Computed values

compound, symmetry, case, method, remark, result, measured
CSi4, C2/m, "(010) surface, 5.2 Å film", DFT (PBE), doubtful: it includes the strain energy of another functional's geometry, surface energy per unit area 1.24 J m-2, -
hcp lanthanum, -, "(10-10)-oriented surface, 12.7 Å film", DFT-LDA, -, average DOS within approximately ±0.2 eV of the Fermi level 1.886 states/eV per atom, -
B1 niobium carbide, -, "(001)-oriented surface, 6.7 Å film", PET-MAD-S 1.6 (machine-learned potential), -, surface energy per unit area 1.50 J m-2, NbC (Fm-3m): mean surface energy 2.35 J/m²
trigonal Sn2PdAu, No. 164, "(11-20)-oriented surface, 4.2 Å film", DFT (PBE), -, workfunction 4.16 eV, -
pyrite-type gold diantimonide, -, "neutral Sb-site vacancy, 24-atom cell", RPBE, -, average DOS within approximately ±0.4 eV of the Fermi level 0.467 states/eV per atom, -
MgSnO3, C2/m, "(001) surface, 6.0 Å film", SevenNet-0 (machine-learned potential), -, surface energy per unit area 0.84 J m-2, -
tetragonal HfTiO4 (hafnium titanate), No. 119, "neutral interstitial H atom, 30-atom cell", DFT (PBE), -, maximum change in position of a host atom 0.101 Å, -
monoclinic Ta2O5 (tantalum pentoxide), No. 12, "(001)-oriented surface, 6.9 Å film", HSE06@PBE, -, theoretical band gap 4.57 eV, Ta2O5 (phase not stated): band gap 4.0 eV (n-type)